{"compound": "SiOCH model surface of methylated a-SiO2 (2.8 Si-CH3/nm², 1.4 OH/nm²)", "system": "reaction O-H* + Ru(tmm)(CO)3 → O-Ru(CO)3(tmm·H)* (Ru(tmm)(CO)3 = tricarbonyl(trimethylenemethane)ruthenium), 1.45 nm² slab cell, gas phase at 10 Pa", "method": "transition-state theory on HSE06-D3(BJ)//r2SCAN+rVV10", "remark": "r2SCAN+rVV10 missed its lab check on sticking probabilities; one patch of a glass that a learned potential made; the saddle may be that of another motion; the slab may have a lower form", "Arrhenius activation energy of the reaction from the adsorbed state (250 °C) [eV]": 1.11, "log10 of the rate constant of the reaction from the adsorbed state in s⁻¹ (250 °C)": 2.2, "log10 of the reverse rate constant in s⁻¹ (250 °C)": 1.5, "log10 of the forward rate per site in s⁻¹, ignoring the reverse reaction (250 °C)": -5.4}
{"compound": "SiBr4 on clean W(110)", "system": "coverage 0.88 per nm², reacted: split into SiBr (on W) and 3 × Br (on W), 3 Br-Si bonds opened", "method": "r2SCAN+rVV10", "net Bader charge on the adsorbate's original atoms [e]": -1.94, "work function change on adsorption [eV]": -0.33}
{"compound": "solid Sn(tBu)2(OAc)2", "system": "molecular solid crystallizing in P21/c, primitive cell containing 4 formula units", "method": "PBE0-D4//rev-vdW-DF2", "remark": "the same calculation in rev-vdW-DF2 missed its lab check on differences between like compounds", "static sublimation energy (no vibrations) [kJ/mol]": 98.0, "sublimation enthalpy at 298 K (estimated as the static energy minus 2RT) [kJ/mol]": 93.1, "D4 dispersion part of the static sublimation energy [kJ/mol]": 102.1}
{"compound": "a-Al2O3 on a-In3GaZn2O8", "system": "O vacancy with added N (charge 0; spin moment 1 μB; 5.3 Å into the amorphous Al2O3 from the interface; nearest its centre are N at 0.0 Å, Al at 1.9 Å and Al at 2.0 Å) in a stack", "method": "PBEsol on HSE06 geometries", "remark": "atoms' shifts narrowly missed their lab check; one small model of the interface", "initial-state O 1s binding-energy shift caused by the defect (one atom 2.8 Å from the defect's centre, the lower in value of 2 sorts there) [eV]": 0.03, "initial-state O 1s binding-energy shift caused by the defect (one atom 2.8 Å from the defect's centre, the higher in value of 2 sorts there) [eV]": 0.10, "initial-state O 1s binding-energy shift caused by the defect (one atom 2.9 Å from the defect's centre, the lower in value of 2 sorts there) [eV]": -0.14, "initial-state O 1s binding-energy shift caused by the defect (one atom 2.9 Å from the defect's centre, the higher in value of 2 sorts there) [eV]": 0.00, "initial-state O 1s binding-energy shift caused by the defect (one atom 3.0 Å from the defect's centre, the lower in value of 2 sorts there) [eV]": -0.10, "initial-state O 1s binding-energy shift caused by the defect (one atom 3.0 Å from the defect's centre, the higher in value of 2 sorts there) [eV]": 0.01}
{"compound": "amorphous-phase Ga2O3", "system": "O atom (bonded to 3 Ga; 2.80 Å from the defect) at an O vacancy holding one H (charge -1; as H on metal; the missing O was bonded to 3 Ga; nearest metals Ga at 1.7 Å, Ga at 1.9 Å, Ga at 2.3 Å, Ga at 3.4 Å and Ga at 3.6 Å)", "method": "HSE06 on r2SCAN geometries", "remark": "such values missed their lab check; a learned potential made the glass; metals trap two of the electrons, and in HSE06 such forms are almost never as stable as charge +1", "quadrupole coupling C_Q of ¹⁷O [MHz]": 3.58}
{"compound": "F⁻-assisted hydrolysis of the Si–N bond in the silicon nitride cluster model SiF3-NHSiH3 in aqueous solution", "system": "explicit solvation by 3 further H2O, 1 mol dm⁻³ etchant, by an associative mechanism", "method": "DLPNO-CCSD(T)/CBS//B3LYP-D4 plus ωB97M-V/SMD solvation", "remark": "this method missed its lab check; another path, with a much lower barrier, may be taken instead; ωB97M-V's Si-N barriers are far below those from measured etch rates", "Gibbs energy barrier at 25 °C (largest rise from the reactants or any minimum reached first) [kJ/mol]": 75.1, "log10 of the Eyring rate per bond in s⁻¹ (25 °C, 1 mol/L of etchant)": -0.4}
{"compound": "Cl-covered Ge(001)-2×1", "system": "reaction H2(g) + Cl* → H* + HCl(g) (exchange with a surface group; the two bonds swap partners) at a surface Ge atom, 2.56 nm² cell", "method": "rev-vdW-DF2//r2SCAN+rVV10", "remark": "not checked against measurements", "activation barrier (from the adsorbed state) [eV]": 1.63, "transition-state energy (relative to the separated reactants) [eV]": 1.59, "reverse barrier (from the adsorbed products) [eV]": 1.09}
{"compound": "RuCl2(CO)3* fragmentation step giving RuCl2(CO)2* + CO* on an Ru(0001) slab", "method": "harmonic transition-state theory on RPBE//rev-vdW-DF2", "remark": "it probably has a faster way to split; further bonds break past the saddle", "log10 of the forward rate constant in s⁻¹ (200 °C)": 10.6, "log10 of the forward rate constant in s⁻¹ (300 °C)": 10.9, "log10 of the forward rate constant in s⁻¹ (400 °C)": 11.2, "log10 of the backward rate constant in s⁻¹ (300 °C, per site at unit coverages)": 5.6, "log10 of the reaction probability per collision from the gas (300 °C)": 0.0}
{"compound": "amorphous In-Ga-O with In:Ga = 3:1", "system": "In atom (bonded to 5 O; to 6 O without the defect; 3.44 Å from the defect) at interstitial H (charge -1; as H on metal; nearest metals In at 1.9 Å, In at 2.0 Å, Ga at 3.0 Å, In at 3.1 Å and In at 3.4 Å)", "method": "HSE06 on r2SCAN geometries", "remark": "such values missed their lab check, which had only other elements; a learned potential made the glass; usually not the lowest form at this charge; includes a lasting rearrangement of the glass", "quadrupole coupling C_Q of ¹¹⁵In [MHz]": -308}
{"compound": "amorphous In-Ga-Zn oxide (In:Ga:Zn = 1:3:2)", "system": "O atom (neighbours Ga at 1.82 Å (which has 4 O), Zn at 1.94 Å (4 O), Zn at 1.98 Å (4 O); 2.89 Å from the defect) at an O vacancy (charge +2; the missing O was bonded to 3 Ga; nearest metals Ga at 2.3 Å, Ga at 2.6 Å, Ga at 2.8 Å, Ga at 2.8 Å and Zn at 2.9 Å)", "method": "LAK on r2SCAN geometries", "remark": "such values missed their lab check; a learned potential made the glass", "quadrupole coupling C_Q of ¹⁷O [MHz]": 4.47, "field-gradient asymmetry η": 0.59}
{"compound": "a free-standing (111) film of 5 cation layers cut from polar orthorhombic (Pca21) HfO2", "system": "polar axis c, at +3% biaxial strain, bare", "method": "r2SCAN+rVV10", "remark": "not checked against measurements", "mean bond length of O bound to 2 cations (at the polarization's negative face) [Å]": 2.01, "mean Bader charge of O bound to 2 cations (at the polarization's negative face) [e]": -1.27, "mean bond length of O bound to 3 cations (at the polarization's negative face) [Å]": 2.17, "mean Bader charge of O bound to 3 cations (at the polarization's negative face) [e]": -1.34, "mean bond length of O bound to 4 cations (at the polarization's negative face) [Å]": 2.24, "mean Bader charge of O bound to 4 cations (at the polarization's negative face) [e]": -1.34}
{"compound": "amorphous In-Ga-Zn oxide (In:Ga:Zn = 1:1:2)", "system": "In atom (bonded to 6 O; 4.00 Å from the defect) at an O vacancy holding two H (charge +2; as one H on metal and a hydroxyl; the missing O was bonded to 3 In and 1 Zn; nearest metals Zn at 1.9 Å, In at 2.0 Å, In at 2.3 Å, In at 2.9 Å and Zn at 3.7 Å)", "method": "DFT (r2SCAN)", "remark": "not checked against measurements; a learned potential made the glass; without the cell's charged background, about 0.2 eV higher per unit of positive charge; with the core hole its sign may differ", "initial-state In 1s binding-energy shift (relative to its element's mean in the defect-free film) [eV]": 0.01, "initial-state In 1s binding-energy shift (relative to the same atom without the defect) [eV]": 0.29}
{"compound": "short-circuited TiN(111)/Hf0.5Zr0.5O2(001)/TiN(111) capacitor with a polar Pca2_1 film and Ti-terminated electrodes", "system": "8 cation planes thick, ordered alloy, at -1% biaxial strain, rock-salt TiN strained to fit the film, abrupt single-domain model, polarization counted from cubic fluorite, planes counted from the interface that the polarization points away from", "method": "r2SCAN+rVV10", "remark": "not checked against measurements", "mean cation Bader charge in cation plane 7 [e]": 2.65, "mean cation Bader charge in cation plane 8 [e]": 1.84}
{"compound": "clean (0001) surface of cobalt", "system": "reaction MoCp2H2 → C10H11Mo* + H* (by C-H scission; MoCp2H2 = bis(cyclopentadienyl)dihydridomolybdenum), surface cell area 0.84 nm²", "method": "r2SCAN+rVV10", "remark": "this method missed its lab check on barriers; a higher saddle may lie on the way", "transition-state energy (relative to the separated reactants) [eV]": -1.66}
{"compound": "bixbyite In2O3", "space_group": "Ia-3", "system": "Fe on In's site, charge 0, spin 5/2, on the In site with 6 O at a mean 2.19 Å, about C2 symmetry, nucleus: In with 6 O at 2.13 to 2.24 Å, 3.83 Å from the atom with the most spin, mean of 2 alike", "method": "hybrid DFT (HSE06)", "remark": "the isotropic part lacks core polarization", "isotropic ¹¹⁵In hyperfine coupling a [MHz]": 4.02, "axial ¹¹⁵In hyperfine coupling b (A∥ = a + 2b) [MHz]": 0.65}
{"compound": "gaseous Bi(NH2)2⁻", "system": "singlet, anion of: diamidobismuth", "method": "ωB97X-D3(BJ)", "Bi-N distance (center to ligand) [Å]": 2.212, "N-Bi-N angle [degrees]": 100}
{"compound": "atomic F adsorbed on Mo(110) precovered with 8.0 N per nm²", "system": "1.12 nm² cell", "method": "rev-vdW-DF2", "shortest bond from adsorbate F to surface Mo [Å]": 2.11}
{"compound": "monoclinic ZrO2 of space group P21/c doped with La (12.5% of cation sites) and Ge (6.25% of cation sites), compensated by vacancies on 3.12% of O sites", "system": "fully relaxed Zr26La4Ge2O62 supercell, one special quasi-random structure", "method": "hybrid DFT (HSE06)", "remark": "the monoclinic phase is strongly distorted", "mean static permittivity (at fixed strain)": 22.7, "lowest principal static permittivity (at fixed strain)": 18.6, "middle principal static permittivity (at fixed strain)": 23.3, "highest principal static permittivity (at fixed strain)": 26.1}
{"compound": "2×1-reconstructed Si(100) with both atoms of each dimer terminated by one Cl apiece", "system": "inhibitor layer of aniline (bound by aniline + Cl* → C6H6N* + HCl), surface cell area 1.18 nm²", "method": "optB88-vdW//r2SCAN+rVV10", "remark": "r2SCAN+rVV10 missed its lab check on layers' densities and losses; this layer may not form", "reaction energy per added molecule (from 0 to 0.8 per nm²) [eV]": 0.25, "reaction energy per added molecule (from 0.8 to 1.7 per nm²) [eV]": 0.07, "reaction energy per added molecule (from 1.7 to 2.5 per nm²) [eV]": 0.01, "reaction energy per added molecule (from 2.5 to 3.4 per nm²) [eV]": -0.19, "reaction energy per added molecule (from 3.4 to 4.2 per nm²) [eV]": 1.01}
{"compound": "proton dissociation step [Ru(C6H5N3)(H2O)5]^2+ <=> [Ru(C6H4N3)(H2O)5]^+ + H^+ in water", "system": "ligand, in any protonation state: benzotriazole", "method": "ωB97M-V/C-PCM//B3LYP-D4 with no outer waters and a literature proton hydration energy", "remark": "the same calculation in ωB97M-V/SMD missed its lab check", "pKa at 25 °C": -0.2}
{"compound": "amorphous In-Ga-Zn oxide (In:Ga:Zn = 4:1:1)", "system": "O atom (bonded to 3 In and 1 Ga; 3.28 Å from the defect) at interstitial H (charge +1; as a hydroxyl; nearest metals In at 2.4 Å, In at 2.8 Å, In at 2.8 Å, In at 2.9 Å and Ga at 3.0 Å)", "method": "HSE06 on r2SCAN geometries", "remark": "such values missed their lab check; a learned potential made the glass", "quadrupole coupling C_Q of ¹⁷O [MHz]": 2.60}
{"compound": "H_i in amorphous InGaZnO4 with a low mass density of 5.24 g/cm³", "system": "averaged over the O sites of 2 In + 1 Zn type", "method": "DFT (r2SCAN)", "remark": "a learned potential made the glass; not checked against measurements", "energy relative to the average O site (charge +1) [eV]": -0.31}
{"compound": "ZrCo6Ge6", "space_group": "P6/mmm, no. 191", "system": "r2SCAN-relaxed structure", "method": "DFT-PBEsol", "ballistic conductance per area (across the (0001) plane) [×10¹⁵ S/m²]": 0.746, "ballistic conductance per area (across the (10-10) plane) [×10¹⁵ S/m²]": 0.299, "ballistic conductance per area (across the (11-20) plane) [×10¹⁵ S/m²]": 0.303, "ballistic conductance per area (across the (10-11) plane) [×10¹⁵ S/m²]": 0.448}
{"compound": "wurtzite gallium(III) nitride", "space_group": "P6_3mc, no. 186", "system": "defect pair of a missing Ga atom and a F interstitial defect, charge -2, atom: N with 1 F at 1.47 Å and 3 Ga at 1.95 to 1.96 Å, 1.5 Å from the defect", "method": "r2SCAN ΔSCF", "remark": "such values missed their lab check", "core-level N 1s binding-energy shift (relative to the perfect crystal) [eV]": 1.32, "initial-state part of the N 1s shift (relative to the perfect crystal) [eV]": 1.26, "final-state (screening) part of the N 1s shift (relative to the perfect crystal) [eV]": 0.06}